- low-cristobalite SiO2(101) (single-silanol coverage: 4.9 nm⁻²), band of the O-H stretch of weakly hydrogen-bonded OH bonded to Si (the higher in wavenumber of 2 such; 2 modes per cell) at the reacting site before the step Hf-O-H* + HfCl4 → Hf-O-HfCl3* + HCl (earlier: HfCl4 binds at O-H and loses Cl as HCl, then H2O replaces the grafted group's Cl with OH, releasing HCl (three times)), cell covering 1.6 square nanometres: r2SCAN+rVV10 (remark: such values missed their lab check in r2SCAN+rVV10) intensity-weighted centroid of the harmonic frequencies 3762 cm⁻¹, harmonic wavenumber after deuteration (H → D) 2740 cm⁻¹
- a-HfO2 surface at a coverage of 6.7 OH/nm², band of the Hf-O stretch of O bonded to Hf and Mo (the lower in wavenumber of 2 such; one mode per cell) at the reacting site after the step O-H* + MoO2Cl2 → O-MoO2Cl* + HCl, cell covering 1.2 square nanometres: rev-vdW-DF2 (remark: such values missed their lab check in r2SCAN+rVV10; one small patch, and a learned potential made the glass; the product may have lower forms) harmonic frequency 489 cm⁻¹
- (0001)-oriented β-Si3N4 with 6.0 NH2 and 6.0 NH surface species per nm², band of the wag of NH2 bonded to Si (mixed with the bend of NH bonded to two Si; one mode per cell) at the reacting site after the step Ru(dmbd)(CO)3 → Ru(dmbd)(CO)2* + CO (dmbd = 2,3-dimethylbutadiene), cell covering 1.5 square nanometres: rev-vdW-DF2 (remark: such values missed their lab check in r2SCAN+rVV10; the product may have lower forms; less sure, as it couples to atoms that were held) harmonic frequency 702 cm⁻¹
- Ru(0001), with a quarter layer of O in hcp hollows (2×2), band of the antisymmetric C-H stretch of CH3 bonded to N (the higher in wavenumber of 2 such; one mode per cell) at the reacting site after the step SiMe3(NMe2) → SiMe3* + NMe2*, cell covering 1.0 square nanometres: DFT-PBEsol (remark: such values missed their lab check in r2SCAN+rVV10; the product may have lower forms) harmonic frequency 2992 cm⁻¹